Ba2CuAu3As4 (P-4m2) by r²SCAN → calculated band gap with spin-orbit coupling 0.00 eV